compound	symmetry	functional	E_mix (ref. MgCN₂ and ZnCN₂, both R3̄m) [meV per atom]
C2 Mg1 N4 Zn1	P2/m	LDA	1.440
C4 Mg3 N8 Zn1	R3̄m	LDA	1.093